Calculated properties

* Mo(110), with half a layer of O in threefold hollows (2×1), Mg atom (bonded to 6 C, and to 2 O of the surface) of intact adsorbed MgCp2, coverage 0.89 per nm²: RPBE ΔSCF on r²SCAN+rVV10 geometries (remark: its lab check passed, but had no case like this; partly dissociated, with a bond stretched by over 18%; its calibration, in a metal, may not carry over) BE(Mg 2p3/2) relative to the Fermi edge with single-line experimental calibration 50.68 eV
* amorphous InGaZnO4 of low density (5.53 g/cm³), O atom (bonded to 3 In and 1 Zn; 3.17 Å from the defect) at an O vacancy holding one H (charge +1; as H on metal; the missing O was bonded to 3 In and 1 Ga; nearest metals Ga at 1.9 Å, In at 2.2 Å, In at 2.4 Å, In at 2.6 Å and Zn at 3.3 Å): HSE06 on r²SCAN geometries (remark: such values missed their lab check; a learned potential made the glass; includes a lasting rearrangement of the glass) ¹⁷O quadrupolar coupling constant C_Q -1.64 MHz
* monoclinic HfO2 (P21/c, #14), substitutional zirconium impurity at the hafnium site paired with a vacancy on the oxygen sublattice, O site, CN = 4 (Hf), d_avg = 2.20 Å, M = 1 μB (q = -1), 0 μB (q = -2): DD-r²SCAN + one-dimensional multiphonon theory with HSE06 coupling (remark: the spin is unsure; such values missed their lab check badly, and real capture can be far faster) σn(T = 300 K) for direct multiphonon capture of an electron at a defect of charge -1 1.6e-16 cm²
* the reaction C2H4* → CH2CH* + H* on Mo/Si-terminated tetragonal MoSi2(110): rev-vdW-DF2 (remark: not checked against measurements) reaction energy for separately adsorbed reactants and products 0.22 eV
* cubic Al3Sc (Pm-3m, #221), V_Sc–B complex, B with 4 Al and 1 Sc neighbors, incl. vacancy formation, μ_B from α-rhombohedral B, μ_Sc from pure Sc: RPBE on rescaled r²SCAN geometries (remark: not checked against measurements; a site further from the vacancy may bind it more) solution energy without ZPE correction 3.65 eV
* O + Mg system (two neutral atoms in free space), lowest-energy state found, classical scattering from the repulsive branch, as a function of c.m. collision energy: scalar-relativistic MP2 (remark: not checked against measurements; less sure, as one determinant describes the pair poorly) diffusion cross-section Q⁽¹⁾ at E = 100 eV 1.86 Å², diffusion cross-section Q⁽¹⁾ at E = 300 eV 0.926 Å², diffusion cross-section Q⁽¹⁾ at E = 1000 eV 0.402 Å², diffusion cross-section Q⁽¹⁾ at E = 3000 eV 0.152 Å²
* amorphous SiN:H containing 20 at.% hydrogen (modeled as Si44N62H26), reaction Si-H + H2 → Si-H + H2 of one molecule with one Si-H bond, for a single site chosen for its low-energy product, bond length 1.47 Å, the Si under attack bound to 1 H and 3 N and the departing H to 1 Si: r²SCAN+rVV10 (remark: this method missed its lab check on reaction energies; the glass is a bond-switching model; an exchange, so it measures only a rearrangement of the glass) ΔE_rxn (vs. free molecule + empty glass, by-product removed to the gas phase, negative = favourable) 0.00 eV
* α-quartz SiO2 (P3221, #154), substitutional carbon impurity at the silicon site paired with interstitial sodium, charge +1, C1 symmetry, local vibrational mode: the 5th highest of 5, in a phonon gap: DFT-r2SCAN (remark: may lie within the host's longitudinal optical band) squared amplitude of the normalized mass-weighted eigenvector on a nearby Si atom (smaller value of 2 such atoms) 0.10, kinetic energy fraction of the mode localized on an O atom near the defect 0.02
* the aqueous cleavage of the In-O bond of In(OH)2(H2O)-OIn(OH)2(H2O) (a cluster model of In2O3) by HO2⁻ (keeping its O-O bond), 3 further explicit waters, etchant at 1 mol/L, a path on which the metal first binds the new group: LC-ωPBE-D3(BJ)/SMD//B3LYP-D4 (remark: this method missed its lab check; the change with temperature is unreliable; the metal has fewer neighbors than in many solids, so may react far more easily than its film; the metal may hold too few waters; ωB97M-V's barriers on metals are below measured ones; forms with a further bridge, which can be much lower, were left out) log10 k (Eyring, per bond, k in s⁻¹, 80 °C, 1 M etchant) 7.2
* amorphous Si3N4, surface groups: 4.3 NH2/nm² + 4.3 NH/nm², reaction Ru(tmm)(CO)3 → RuC7H6O3(NH2)* (in which the surface's Si-N bond parts, with what it took from the surface in brackets; Ru(tmm)(CO)3 = tricarbonyl(trimethylenemethane)ruthenium), 1.16 nm² supercell: HSE06-D3(BJ)//r²SCAN+rVV10 (remark: r2SCAN+rVV10 missed its lab check on barriers; its edge-sharing tetrahedra may be unusually reactive; one patch of a glass that a learned potential made; the slab has a lower form) reaction barrier from the adsorbed state 1.62 eV, apparent barrier (transition state vs. separated reactants) 0.86 eV
* clean Si(111)-2×2 with adatoms, band of the rock of SiH3 bonded to Si (2 modes per cell) at the reacting site after the step Si2H6(g) → Si2H5* + H* (at an adatom and the nearest rest atom (bare Si and bare Si)), 1.5 nm² cell: DFT-PBEsol (remark: the product may have lower forms) intensity-weighted average harmonic wavenumber 473 1/cm
* copper impurity at the (10-11)[1-210] symmetric tilt boundary in hexagonal close-packed ruthenium, optimal segregation site, A = 0.66 nm² per solute atom: DFT-r2SCAN smallest Cu-Ru spacing around the Cu solute 2.54 Å, Bader charge on the Cu solute atom 0.03 e, Cu solute Voronoi volume 13.0 Å³
* RhH(PF3)2* -> Rh(PF3)2* + H* on RhSi(011) with the MnP structure, Si-terminated, in the b < a < c setting: RPBE//rev-vdW-DF2 forward barrier Ea,fwd, referenced to the adsorbed reactant 0.38 eV
* uncovered (100) face of Si0.5Ge0.5, reconstructed into asymmetric dimers with primitive (2×2) periodicity, S atom (in SH; bonded to H, and to Si of the surface) of reacted H2S (split into SH (on Si) and H (on Ge)), surface coverage 0.82 nm⁻²: r²SCAN on r²SCAN+rVV10 geometries (remark: one random arrangement of the alloy; other products may be lower) ground-state Bader charge of S -0.61 e, Bader charge on core-ionised S, counting the hole's positive charge -0.41 e, adsorbate's uptake of Bader electrons in response to core ionisation (overstates the charge transfer) 0.36
* Ni vacancy on Ni/Si-terminated fluorite NiSi2(110), without surface reconstruction: RPBE (remark: the same calculation in r2SCAN missed its lab check on pure metals' adatoms; its lowest form is Si vacancy plus Si on Ni's site; a lower path may exist; this ideal face wouldn't be stable in equilibrium) migration energy along [-110] 1.23 eV, energy of the saddle point for diffusion in the [-110] direction with respect to the unreconstructed defect 1.02 eV
* additional copper atom in the amorphous LaAlO3 matrix, charge state q = 0, lowest-energy site per supercell, averaged over supercells: DFT-r2SCAN (remark: not checked against measurements; a learned potential made the glass; charge or spin leaves the guest in some cells) E_sol (ref. bulk Cu) 2.56 eV, solution energy relative to a free Cu atom -1.34 eV
* reaction Si2* → 2 Si* on Si-terminated PtSi(011) (axes b < a < c): rev-vdW-DF2 (remark: not checked against measurements) reaction energy for separately adsorbed reactants and products 0.30 eV
* gas-phase reaction SiH2I2 + HCOOH → SiHI2OCHO + H2: PW6B95-D3(BJ)//ωB97X-D3(BJ) enthalpy of reaction at 298 K -69.9 kJ mol⁻¹
* vdW stack of 4 WS2 monolayers in AbA/CaC/AbA/BcB registry, stacking listed bottom to top, anions in uppercase: HSE06 on r²SCAN+rVV10 geometries (remark: not checked against measurements) calculated energy gap 1.71 eV
* Ba-substituted perovskite SrTiO3 (1 Ba on Sr sites per 4 formula units), (001) film at -2% biaxial strain, space group Cmm2, pseudocubic axes a ≤ b: r²SCAN+rVV10 (remark: not checked against measurements; for one orientation of the dopants; its symmetry isn't settled; omits the quantum motion that keeps real SrTiO3 non-polar; includes local shifts around the defects) avg. Ti polar shift ∥ a 0.000 Å, mean polar off-centring of titanium along the b axis 0.000 Å, mean polar off-centring of titanium along the c axis 0.151 Å
* amorphous In-Ga-Zn oxide (In:Ga:Zn = 1:3:2), Zn atom (bonded to 4 O; 2.75 Å from the defect) at interstitial H (charge +1; as a hydroxyl; nearest metals Ga at 2.3 Å, Zn at 2.4 Å, Zn at 2.7 Å, Zn at 2.7 Å and Ga at 3.2 Å): HSE06 on r²SCAN geometries (remark: such values missed their lab check; a learned potential made the glass) ⁶⁷Zn quadrupole coupling C_Q (eQV_zz/h) 45.4 MHz
* a stack of amorphous ZrO2 between Pt(111) electrodes, interface 1: DFT-PBEsol (remark: one small model of the interface; the same calculation in HSE06 failed its lab check) conduction band offset between the metal Fermi level and the oxide, E_CBM − EF 2.12 eV
* In-Ga-O in the amorphous phase (In:Ga at. ratio 1:1), Ga atom (bonded to 4 O; 3.30 Å from the defect) at an O vacancy (charge 0; the missing O was bonded to 3 Ga; nearest metals Ga at 1.5 Å, Ga at 1.7 Å, Ga at 2.5 Å, In at 3.0 Å and Ga at 3.3 Å): HSE06 on r²SCAN geometries (remark: such values missed their lab check; a learned potential made the glass) quadrupole interaction constant C_Q of the ⁷¹Ga nucleus 13.3 MHz
* near-interface O vacancy in HfO2/SiO2/strained Si0.75Ge0.25(001) (in-plane lattice constant of Si), 0.3 Å into the Si0.75Ge0.25 from interface 1, the upper (001) face of Si0.75Ge0.25 against SiO2, total charge 0, reaction: Si-Si + H2O → Si-OH + H-Si: RPBE (remark: one path at one site in one model; not checked against measurements) energy of the initial state with respect to the neutral site plus free H2O -0.96 eV, relative energy of the transition state (zero: separated neutral site and H2O gas molecule) 2.13 eV, formation energy of the final state from the neutral site and gas-phase H2O 0.66 eV
* bixbyite In2O3, substitutional aluminum impurity at the indium site, charge +1, spin 1/2, on the In site with 6 O at a mean 2.19 Å, about C2 symmetry, nucleus: In with 5 O at 2.11 to 2.19 Å, 2.53 Å from the atom with the most spin, mean of 2 alike: r²SCAN on HSE06 geometries e²Qq/h of ¹¹⁵In -128 MHz, net unpaired spin inside the atomic Voronoi polyhedron 0.001 electrons
* Sn_Zn + H near the interface of amorphous Al2O3 on amorphous InGaZn4O7, at a depth of 0.3 Å in amorphous InGaZn4O7 from interface 1: TASK (remark: one site in one model; a metastable level in HSE06; the glass itself may hold the carrier; the same calculation in HSE06 missed its lab check) +2/+1 CTL referenced to the VBM of amorphous InGaZn4O7 0.75 eV
* decomposition of surface-bound SiH2Cl2 to surface-bound SiHCl2 and hydrogen adatom on Rh(211): harmonic transition-state theory on optB88-vdW//rev-vdW-DF2 (remark: the same calculation in rev-vdW-DF2 missed its lab check on barriers; it probably has a faster way to split; the saddle is mainly another motion than the bond's breaking; further bonds break past the saddle) log10(kf/s⁻¹) at 200 °C 11.9, log10(kf/s⁻¹) at 300 °C 12.1, log10(kf/s⁻¹) at 400 °C 12.2, lg(k_rev/s⁻¹) at 300 °C, site-normalised, unit coverages -2.1, log10 of the probability of reaction per surface impingement from the gas at 300 °C 0.0
* Sr-doped tetragonal (P42/nmc) ZrO2 with Sr on 3.12% of cation sites and compensating vacancies on 1.56% of O sites, σ = 0, single SQS configuration, Zr31SrO63: DFT (LDA) (remark: not checked against measurements) one third of the trace of the optical dielectric tensor 5.52
* elementary step Ta(C2H5)(CH3)3Cl(ads) + H(ads) → Ta(CH3)3Cl(ads) + C2H6(ads) on the Al-terminated (110) surface of Al3Ta: harmonic transition-state theory on rev-vdW-DF2 (remark: this method missed its lab check on barriers; a lower minimum lies just before the saddle; only an estimate, as no saddle converged) log10 of the forward rate constant in s⁻¹ at 200 °C, per site at unit coverages 7.5, log10 of the forward rate constant in s⁻¹ at 300 °C, per site at unit coverages 8.6, log10 of the forward rate constant in s⁻¹ at 400 °C, per site at unit coverages 9.4
* hydroxylated alpha-Al2O3 (0001) carrying 15.3 × 10¹⁴ bridging OH/cm², band of the O-H stretch of OH bonded to two Al (one mode per cell) at the reacting site after the step O-H* + O-MoF5* → (O)2MoF4* + HF (earlier: MoF6 binds at O-H and loses F as HF), cell area 1.4 nm²: rev-vdW-DF2 (remark: such values missed their lab check in r2SCAN+rVV10; the product may have lower forms) harmonic vibrational wavenumber ν̃ 3690 1/cm
* (10-13) twin boundary in WC-type WC: PBEsol + Landauer transport (remark: the same calculation in r2SCAN missed its lab check on pure metals' clean boundaries) specific resistance (resistance × area) 9.07 fΩ m², mean electron reflectivity 71.2 %, Landauer–Büttiker conductance per unit area 0.07847 ×10¹⁵ S/m²
* the reaction CH3CHCH2* → CH3CHCH* + H* on Si-terminated TaSi2(10-12): rev-vdW-DF2 transition-state C–H bond length for the bond being broken 1.79 Å, modulus of the imaginary harmonic frequency of the transition structure on a rigid slab 846 1/cm, Q_ads^TS (Bader, net) -1.55 e, zero-point energy correction to the forward activation energy -0.15 eV